Simulation summary

We ran LDA on NaCdIrH6 (space group F-43m) and found that its direction-averaged optical dielectric constant is 5.311, its zero-frequency electronic refractive index (directional average) is 2.305 and its birefringence (ne − no) is 0.000.
When AuAlSe2 (space group I-42d) (on the lattice of AgAlSe2) is calculated with r²SCAN (remark: doubtful), the direction-averaged optical dielectric constant is 8.467 and the zero-frequency electronic refractive index (directional average) is 2.910.
We ran PBEsol on CaCdZn2Se4 (space group Pmm2) (remark: doubtful) and found that its direction-averaged optical dielectric constant is 6.521 and its zero-frequency electronic refractive index (directional average) is 2.554.
We ran PBEsol on tetragonal Bi1 La1 O2 Se1 (space group No. 107) (remark: doubtful: two programs disagree under PBEsol) and found that its direction-averaged optical dielectric constant is 8.997 and its zero-frequency electronic refractive index (directional average) is 2.999.
We ran r2SCAN+D3(BJ)-ATM on CsLi2F3 (space group I4/mmm) and found that its direction-averaged optical dielectric constant is 2.306, its zero-frequency electronic refractive index (directional average) is 1.519 and its birefringence (ne − no) is 0.000.
When tetragonal potassium magnesium cadmium arsenide K2MgCdAs2 (space group No. 115) is calculated with PBEsol (remark: doubtful), the direction-averaged optical dielectric constant is 9.332 and the zero-frequency electronic refractive index (directional average) is 3.055.
When NaLi2AgHfS4 (space group P-42m) is calculated with r²SCAN, the direction-averaged optical dielectric constant is 3.631, the zero-frequency electronic refractive index (directional average) is 1.905 and the birefringence (ne − no) is 0.163.
When rhombohedral barium strontium lutetium oxide BaSr2Lu4O9 (space group No. 146) is calculated with r2SCAN+D3(BJ), the direction-averaged optical dielectric constant is 3.848, the zero-frequency electronic refractive index (directional average) is 1.962 and the birefringence (ne − no) is 0.029.
When YScSb2O8 (space group I-4m2) is calculated with PBEsol, the direction-averaged optical dielectric constant is 4.439, the zero-frequency electronic refractive index (directional average) is 2.107 and the birefringence (ne − no) is 0.209.
We ran PBEsol on 2H-BaNiO3 (space group P63/mmc) (+0.75% biaxial strain in the (10-10) plane) (remark: doubtful) and found that its direction-averaged optical dielectric constant is 6.316 and its zero-frequency electronic refractive index (directional average) is 2.513.
When cubic Ba2 O6 Se1 Sr1 (space group No. 225) is calculated with BLYP, the direction-averaged optical dielectric constant is 3.989, the zero-frequency electronic refractive index (directional average) is 1.997 and the birefringence (ne − no) is 0.000.
We ran r²SCAN on tetragonal francium scandium fluoride Fr3ScF6 (space group No. 87) and found that its direction-averaged optical dielectric constant is 2.366, its zero-frequency electronic refractive index (directional average) is 1.538 and its birefringence (ne − no) is 0.008.